r2SCAN+rVV10 gives a wurtzite-phase Al₀.₆₇Sc₀.₃₃N (0001) layer between two grounded Ti-terminated TiN (111) contacts (8 cation planes thick, ordered alloy with zigzag chains of the rarer cation, rock-salt TiN strained to fit the film, single domain, with Al in place of the metal of the electrode's first plane at its top interface, polarized toward the top interface, planes counted from the interface that the polarization points away from) (remark: not checked against measurements; the electrode is strained by up to 5.6%) a DOS(EF) of cation plane 7 of 0.0031 per eV per cation and a DOS(EF) of cation plane 8 of 0.021 per eV per cation.